First-principles data

Ca₂Bi₂O₇ (0001) (P3₁21) was studied in r2SCAN meta-GGA (remark: may be polar), where its E_surf equals 1.0 J/m².
Within r2SCAN meta-GGA, Mn₅As₄ (111) (P4̄3m) is found to have an E_surf of 1.0 J/m².